Computed values

Compound, Space group, Theory, Bulk modulus B [GPa]
CdLaLuSiO6, R3, SevenNet-0 (machine-learned potential), 148
NaLiMgTe2, P3m1, PET-OMat-S (machine-learned potential), 23
Pd6Ag3AuSn2, Cm, PBEsol, 157
Co2Al2Ge, P-3m1, HSE06, 170
Mg2Rh, I4/mcm, SevenNet-l3i5 (machine-learned potential), 70
Cu4Si, I4/m, PET-MAD-S 1.6 (machine-learned potential), 140
Ti4BN3, Pm-3m, PET-OMAD-S (machine-learned potential), 245
LaTiAu2Zn, I-4m2, SevenNet-l3i5 (machine-learned potential), 83
MgHg6Se6Te, R3m, PBEsol, 49
TiVN, P4/nmm, PET-OMat-S (machine-learned potential), 212
Fe2Mn5CoAl4, I4mm, MACE-MPA-0 (machine-learned potential), 133
palladinite (palladium oxide), -, PBEsol, 182